Task: estimate the harmonic transition-state theory on optB88-vdW//rev-vdW-DF2 result for *SiFI3 → *SiFI2 + *I on the Ni/Si-terminated NiSi(111) facet (remark: the same calculation in rev-vdW-DF2 missed its lab check on barriers).
Answer: log10 of the forward rate constant in s⁻¹ (200 °C) 11.5, log10 of the forward rate constant in s⁻¹ (300 °C) 11.7, log10 of the forward rate constant in s⁻¹ (400 °C) 11.9, log10 of the backward rate constant in s⁻¹ (300 °C, per site at unit coverages) -3.6 and log10 of the reaction probability per collision from the gas (300 °C) 0.0

Task: estimate the harmonic transition-state theory on r²SCAN+rVV10//rev-vdW-DF2 result for SiF(CH₃)₃* → Si(CH₃)₃* + F* on Ir(111) (remark: the same calculation in rev-vdW-DF2 missed its lab check on barriers).
Answer: log10 of the forward rate constant in s⁻¹ (200 °C) 0.3, log10 of the forward rate constant in s⁻¹ (300 °C) 2.3, log10 of the forward rate constant in s⁻¹ (400 °C) 3.7, log10 of the backward rate constant in s⁻¹ (300 °C, per site at unit coverages) 8.3 and log10 of the reaction probability per collision from the gas (300 °C) -8.3

Task: estimate the harmonic transition-state theory on rev-vdW-DF2 result for breakdown of CCHCHCO already adsorbed on rhodium (211) into CHCHC* and CO* (remark: this method missed its lab check on barriers).
Answer: log10 of the forward rate constant in s⁻¹ (200 °C) 11.3, log10 of the forward rate constant in s⁻¹ (300 °C) 11.8, log10 of the forward rate constant in s⁻¹ (400 °C) 12.1 and log10 of the backward rate constant in s⁻¹ (300 °C, per site at unit coverages) 1.7

Task: estimate the harmonic transition-state theory on RPBE//rev-vdW-DF2 result for the elementary step CCHCHCHC* + O* → CCHCCHC* + OH* on Ru(0001) (remark: the barrier may be too low, as DFT didn't follow the whole path).
Answer: log10 of the forward rate constant in s⁻¹ (200 °C, per site at unit coverages) -12.3, log10 of the forward rate constant in s⁻¹ (300 °C, per site at unit coverages) -7.9, log10 of the forward rate constant in s⁻¹ (400 °C, per site at unit coverages) -4.7 and log10 of the backward rate constant in s⁻¹ (300 °C, per site at unit coverages) 2.9

Task: estimate the harmonic transition-state theory on optB88-vdW//rev-vdW-DF2 result for the reaction WH2(cyclo[CCHCHCHCH])(Cp)* → WH2(Cp)* + cyclo[CCHCHCHCH]* on W(110) (remark: the same calculation in rev-vdW-DF2 missed its lab check on barriers).
Answer: log10 of the forward rate constant in s⁻¹ (200 °C) 1.9, log10 of the forward rate constant in s⁻¹ (300 °C) 4.0, log10 of the forward rate constant in s⁻¹ (400 °C) 5.4 and log10 of the backward rate constant in s⁻¹ (300 °C, per site at unit coverages) 5.6

Task: estimate the harmonic transition-state theory on optB88-vdW//rev-vdW-DF2 result for the surface reaction Al(C₂H₅)Cl_ads → AlCl_ads + C₂H₅_ads on RuAl(100), Al termination (remark: the same calculation in rev-vdW-DF2 missed its lab check on barriers).
Answer: log10 of the forward rate constant in s⁻¹ (200 °C) 7.5, log10 of the forward rate constant in s⁻¹ (300 °C) 8.4, log10 of the forward rate constant in s⁻¹ (400 °C) 9.0 and log10 of the backward rate constant in s⁻¹ (300 °C, per site at unit coverages) 10.0

Task: estimate the harmonic transition-state theory on rev-vdW-DF2 result for the reaction OH* → H* + O* on Al/Ni-terminated NiAl(110) (remark: this method missed its lab check on barriers).
Answer: log10 of the forward rate constant in s⁻¹ (200 °C) 4.8, log10 of the forward rate constant in s⁻¹ (300 °C) 6.1, log10 of the forward rate constant in s⁻¹ (400 °C) 7.1 and log10 of the backward rate constant in s⁻¹ (300 °C, per site at unit coverages) 2.7

Q: What does harmonic transition-state theory on r²SCAN+rVV10//rev-vdW-DF2 give for the TiF₄ + SiI₃ → TiF₃ + SiFI₃ reaction with all species adsorbed on Si-terminated TiSi₂(111) in the C54 structure (remark: the same calculation in rev-vdW-DF2 missed its lab check on barriers; DFT didn't follow the whole path; further bonds break past the saddle)?
A: The log10 of the forward rate constant in s⁻¹ (200 °C, per site at unit coverages) is 3.0, the log10 of the forward rate constant in s⁻¹ (300 °C, per site at unit coverages) is 4.5, the log10 of the forward rate constant in s⁻¹ (400 °C, per site at unit coverages) is 5.5 and the log10 of the backward rate constant in s⁻¹ (300 °C, per site at unit coverages) is 8.8.

Q: What does harmonic transition-state theory on r²SCAN+rVV10//rev-vdW-DF2 give for the decomposition of adsorbed CH₃NH to adsorbed CH₃N and adsorbed H on silicon-terminated TiSi(210) (indexed with b < c < a) (remark: the same calculation in rev-vdW-DF2 missed its lab check on barriers)?
A: The log10 of the forward rate constant in s⁻¹ (200 °C) is 5.6, the log10 of the forward rate constant in s⁻¹ (300 °C) is 7.0, the log10 of the forward rate constant in s⁻¹ (400 °C) is 7.9 and the log10 of the backward rate constant in s⁻¹ (300 °C, per site at unit coverages) is 1.2.

Task: estimate the harmonic transition-state theory on rev-vdW-DF2 result for the elementary step H₂O* + F* → HF* + OH* on Mo(110) (remark: this method missed its lab check on barriers).
Answer: log10 of the forward rate constant in s⁻¹ (200 °C, per site at unit coverages) 8.1, log10 of the forward rate constant in s⁻¹ (300 °C, per site at unit coverages) 8.9, log10 of the forward rate constant in s⁻¹ (400 °C, per site at unit coverages) 9.5 and log10 of the backward rate constant in s⁻¹ (300 °C, per site at unit coverages) 10.5

Task: estimate the harmonic transition-state theory on r²SCAN+rVV10//rev-vdW-DF2 result for the reaction Al(C₂H₅)₃* + TaCl₅* → Al(C₂H₅)₃Cl* + TaCl₄* on the Al-terminated Al₃Ta(110) surface (remark: the same calculation in rev-vdW-DF2 missed its lab check on barriers; the program warned about an electronic state; close to its periodic image, so may depend on the cell's size; a lower path, on which other bonds change too, may exist; a much lower path may exist; no saddle was found on the path; further bonds break past the saddle).
Answer: log10 of the forward rate constant in s⁻¹ (200 °C, per site at unit coverages) -6.9, log10 of the forward rate constant in s⁻¹ (300 °C, per site at unit coverages) -3.4, log10 of the forward rate constant in s⁻¹ (400 °C, per site at unit coverages) -0.8 and log10 of the backward rate constant in s⁻¹ (300 °C, per site at unit coverages) -8.8

Task: estimate the harmonic transition-state theory on r²SCAN+rVV10//rev-vdW-DF2 result for the reaction cyclo[CH(Si)CHCHCHCH]* → (Cp)* + Si* on Ru/Si-terminated CsCl-type RuSi(110) (remark: the same calculation in rev-vdW-DF2 missed its lab check on barriers).
Answer: log10 of the forward rate constant in s⁻¹ (200 °C) 7.1, log10 of the forward rate constant in s⁻¹ (300 °C) 8.1, log10 of the forward rate constant in s⁻¹ (400 °C) 8.9 and log10 of the backward rate constant in s⁻¹ (300 °C, per site at unit coverages) 11.1

Q: What does harmonic transition-state theory on optB88-vdW//rev-vdW-DF2 give for the elementary step *NH₂ + *O → *NH + *OH on the Si-terminated (011) surface of IrSi (b < a < c setting) (remark: the same calculation in rev-vdW-DF2 missed its lab check on barriers; a lower minimum lies just before the saddle)?
A: The log10 of the forward rate constant in s⁻¹ (200 °C, per site at unit coverages) is 11.5, the log10 of the forward rate constant in s⁻¹ (300 °C, per site at unit coverages) is 11.5 and the log10 of the forward rate constant in s⁻¹ (400 °C, per site at unit coverages) is 11.6.

Q: What does harmonic transition-state theory on RPBE//rev-vdW-DF2 give for the surface reaction CH₃CHCH_ads → CH₃CHC_ads + H_ads on CoAl(110), Al/Co termination?
A: The log10 of the forward rate constant in s⁻¹ (200 °C) is 11.4, the log10 of the forward rate constant in s⁻¹ (300 °C) is 11.9, the log10 of the forward rate constant in s⁻¹ (400 °C) is 12.2 and the log10 of the backward rate constant in s⁻¹ (300 °C, per site at unit coverages) is 6.5.

Task: estimate the harmonic transition-state theory on optB88-vdW//rev-vdW-DF2 result for the reaction Zn(C2H5)(dmap)* → Zn(dmap)* + C2H5* on Ni(111) (dmap: 1-dimethylamino-2-propoxide) (remark: the same calculation in rev-vdW-DF2 missed its lab check on barriers).
Answer: log10 of the forward rate constant in s⁻¹ (200 °C) 8.8, log10 of the forward rate constant in s⁻¹ (300 °C) 9.4, log10 of the forward rate constant in s⁻¹ (400 °C) 9.8, log10 of the backward rate constant in s⁻¹ (300 °C, per site at unit coverages) 8.3 and log10 of the reaction probability per collision from the gas (300 °C) 0.0

Task: estimate the harmonic transition-state theory on RPBE//rev-vdW-DF2 result for the reaction Al(N(CH3)2)2(Cp)* → Al(N(CH3)2)(Cp)* + N(CH3)2* on Al-terminated γ-TiAl(110).
Answer: log10 of the forward rate constant in s⁻¹ (200 °C) 10.1, log10 of the forward rate constant in s⁻¹ (300 °C) 10.7, log10 of the forward rate constant in s⁻¹ (400 °C) 11.1, log10 of the backward rate constant in s⁻¹ (300 °C, per site at unit coverages) 4.7 and log10 of the reaction probability per collision from the gas (300 °C) -4.3

Q: What does harmonic transition-state theory on r²SCAN+rVV10//rev-vdW-DF2 give for the reaction Al(Me-amd)I2* → AlI2* + Me-amd* on Al/Sc-terminated Al3Sc(111) (Me-amd: N,N'-dimethylacetamidinate) (remark: the same calculation in rev-vdW-DF2 missed its lab check on barriers; an adsorbate has partly split; DFT didn't follow the whole path)?
A: The log10 of the forward rate constant in s⁻¹ (200 °C) is 1.9, the log10 of the forward rate constant in s⁻¹ (300 °C) is 3.5 and the log10 of the forward rate constant in s⁻¹ (400 °C) is 4.7.

Q: What does harmonic transition-state theory on r²SCAN+rVV10//rev-vdW-DF2 give for cyclo[CH(SiCl₂)CHCHCHCH]_ads → cyclo[CH(SiCl)CHCHCHCH]_ads + Cl_ads at the Co/Si-terminated CoSi(100) surface (remark: the same calculation in rev-vdW-DF2 missed its lab check on barriers; the slab's lower magnetic state isn't used)?
A: The log10 of the forward rate constant in s⁻¹ (200 °C) is 11.1, the log10 of the forward rate constant in s⁻¹ (300 °C) is 11.2, the log10 of the forward rate constant in s⁻¹ (400 °C) is 11.3 and the log10 of the backward rate constant in s⁻¹ (300 °C, per site at unit coverages) is 10.1.

Q: What does harmonic transition-state theory on rev-vdW-DF2 give for the bond scission of adsorbed Mo(PF₃)₄ that gives Mo(PF₃)₃* and PF₃* on Si-terminated MoSi₂(112) with the tetragonal crystal structure (remark: this method missed its lab check on barriers; the surface itself rearranges)?
A: The log10 of the forward rate constant in s⁻¹ (200 °C) is 9.9, the log10 of the forward rate constant in s⁻¹ (300 °C) is 10.5 and the log10 of the forward rate constant in s⁻¹ (400 °C) is 11.0.

Q: What does harmonic transition-state theory on rev-vdW-DF2 give for the reaction C2H5* → CH3* + CH2* on Si/Ti-terminated Ti5Si3(0001) (remark: this method missed its lab check on barriers; the program warned about an electronic state)?
A: The log10 of the forward rate constant in s⁻¹ (200 °C) is 2.0, the log10 of the forward rate constant in s⁻¹ (300 °C) is 4.1, the log10 of the forward rate constant in s⁻¹ (400 °C) is 5.6 and the log10 of the backward rate constant in s⁻¹ (300 °C, per site at unit coverages) is -2.6.

Task: estimate the harmonic transition-state theory on rev-vdW-DF2 result for the decomposition of the HF adsorbate to F and H adatoms on silicon-terminated CoSi₂(111) (remark: this method missed its lab check on barriers).
Answer: log10 of the forward rate constant in s⁻¹ (200 °C) 9.7, log10 of the forward rate constant in s⁻¹ (300 °C) 10.0, log10 of the forward rate constant in s⁻¹ (400 °C) 10.3, log10 of the backward rate constant in s⁻¹ (300 °C, per site at unit coverages) 0.4 and log10 of the reaction probability per collision from the gas (300 °C) -2.0

Task: estimate the harmonic transition-state theory on r²SCAN+rVV10//rev-vdW-DF2 result for the reaction SiH2F2* → SiH2F* + F* on Si-terminated TaSi2(10-12) (remark: the same calculation in rev-vdW-DF2 missed its lab check on barriers).
Answer: log10 of the forward rate constant in s⁻¹ (200 °C) 6.3, log10 of the forward rate constant in s⁻¹ (300 °C) 7.4, log10 of the forward rate constant in s⁻¹ (400 °C) 8.2, log10 of the backward rate constant in s⁻¹ (300 °C, per site at unit coverages) 8.5 and log10 of the reaction probability per collision from the gas (300 °C) -1.5

Q: What does harmonic transition-state theory on RPBE//rev-vdW-DF2 give for the dissociation of cyclo[CH₂CH₂CH₂CH₂CH]* into cyclo[CH₂CH₂CH₂CHCH]* and H* on Sc/Si-terminated ScSi(010) (c < a < b setting) (remark: the program warned about an electronic state)?
A: The log10 of the forward rate constant in s⁻¹ (200 °C) is 7.3, the log10 of the forward rate constant in s⁻¹ (300 °C) is 8.3, the log10 of the forward rate constant in s⁻¹ (400 °C) is 9.1 and the log10 of the backward rate constant in s⁻¹ (300 °C, per site at unit coverages) is 10.1.

Task: estimate the harmonic transition-state theory on r²SCAN+rVV10//rev-vdW-DF2 result for the reaction cyclo[CH2CH2CH2CHCH]* → cyclo[CH2CH2CHCHCH]* + H* on Si-terminated Mo3Si(110) (remark: the same calculation in rev-vdW-DF2 missed its lab check on barriers).
Answer: log10 of the forward rate constant in s⁻¹ (200 °C) 5.9, log10 of the forward rate constant in s⁻¹ (300 °C) 7.2, log10 of the forward rate constant in s⁻¹ (400 °C) 8.1, log10 of the backward rate constant in s⁻¹ (300 °C, per site at unit coverages) 8.4 and log10 of the reaction probability per collision from the gas (300 °C) -3.2